Simulation summary

A tin substitutional on aluminum (Sn_Al) (next to 2 Ni and 6 Ru) in Ru₆NiAl₇ (R3̄, no. 148) (1 of 14 replaced) was studied in LAK, where its density of states within about 0.4 eV of the Fermi level equals 0.583 states/eV per atom.
Within r²SCAN+SOC, neutral interstitial yttrium (Yᵢ) in YIrZn (P31m, no. 157) (27 atoms/cell) (remark: doubtful: a label or description may not fit the structure that was computed) is found to have a density of states within about 0.4 eV of the Fermi level of 0.506 states/eV per atom.